compound	theory	result
cubic BN(111)B/Al4CO4(110) heterostructure	r2SCAN+rVV10 with HSE06 band edges	band offset VBM(film) − VBM(substrate) 0.536 eV; band offset CBM(film) − CBM(substrate) 1.12 eV
interface between Ti5Si3 and Ge(100)	r2SCAN with HSE06 band edges	n-type SBH 0.549 eV; p-type SBH 0.104 eV